Zn2SiO4 [I-42m] by HSE06 => calculated smallest direct gap 5.152 eV, hole mass (harmonic mean over directions) 1.700 m_e; vs measured: Zn2SiO4 (willemite, R-3): band gap 5.4 eV
TaTiMo$_{4}$ [No. 164] by LDA => density of states within about 0.2 eV of the Fermi level 0.738 states/eV per atom
Rb$_{4}$Se$_{3}$S [No. 156] by PBEsol => lowest optical phonon at the zone centre (negative if imaginary) 37.64 cm⁻¹
K$_{2}$LuAlO$_{4}$ [No. 10] by PBEsol => formation energy -2.53 eV/atom